BeZnGe2Sb3P (P1); SG4 (remark: doubtful: it includes the strain energy of another functional's geometry); formation enthalpy: 0.04 eV per atom
HfCuSn (No. 129); SevenNet-l3i5 (machine-learned potential) (remark: doubtful: it relaxed to a cell whose proportions differ from the given one's by over 8%); formation enthalpy: -0.20 eV per atom
Al2B4AsP3Sb2 (No. 8); r²SCAN; formation enthalpy: -0.07 eV per atom
MgZnY4Sc2N2 (I4/mmm); vdW-DF-C09; formation enthalpy: -1.00 eV per atom
ScIn2BN4 (No. 12); GGA-PBEsol; formation enthalpy: 0.03 eV per atom
SrO (No. 194), input structure in space group P63/mmc; HSE06 (remark: doubtful: it includes the strain energy of another functional's geometry); formation enthalpy: -2.73 eV per atom [experiment: SrO (Fm-3m): formation enthalpy = -590.4 kJ/mol (298 K)]
Pt2CoNiCu2Al4 (Cm); GGA-PBEsol; formation enthalpy: -0.46 eV per atom
Zr4TeSe3 (I4mm); HSE06+D3(BJ); formation enthalpy: -1.40 eV per atom
BaPdSi3 (No. 107); SevenNet-0 (machine-learned potential); formation enthalpy: -0.50 eV per atom
SrNa6F8 (No. 148); r2SCAN+D3(BJ) (remark: doubtful: it includes the strain energy of another functional's geometry); formation enthalpy: -3.14 eV per atom
WSn3S3Se5 (No. 156); rev-vdW-DF2 (remark: doubtful: it includes the strain energy of another functional's geometry); formation enthalpy: -0.28 eV per atom
CsKAg2Te2 (No. 164); PBEsol+D3(BJ); formation enthalpy: -0.58 eV per atom
Pd3Si (No. 12); LDA (remark: doubtful: it includes the strain energy of another functional's geometry); formation enthalpy: -0.59 eV per atom [experiment: Pd3Si (Pnma): formation enthalpy = -253 kJ/mol (298 K)]
BaLi4As2 (No. 166); AM05; formation enthalpy: -0.87 eV per atom
Sc2In2GaN5 (No. 166); r²SCAN; formation enthalpy: -0.84 eV per atom
Ti2PtNiGe2 (No. 160); GGA-PBEsol; formation enthalpy: -0.80 eV per atom
TiMnPb (No. 194); r2SCAN+rVV10 (remark: doubtful); formation enthalpy: -0.10 eV per atom
LuTaO4 (Cmc21); MS2 (remark: doubtful: it includes the strain energy of another functional's geometry); formation enthalpy: -3.25 eV per atom
Ba3Bi2 (No. 164); GGA-PBEsol; formation enthalpy: -0.95 eV per atom
Y4SbP2Se (No. 10); MACE-MPA-0 (machine-learned potential); formation enthalpy: -1.59 eV per atom
TiMo2Cu (No. 216); GGA-PBEsol; formation enthalpy: 0.06 eV per atom
NaLaTi2O6 (R3); RPA@r2SCAN (remark: doubtful: it includes the strain energy of another functional's geometry); formation enthalpy: -3.24 eV per atom
Pb2SnZnS4 (Pm); r²SCAN; formation enthalpy: -0.60 eV per atom
SnGeBi2S5 (R3m); rVV10; formation enthalpy: -0.45 eV per atom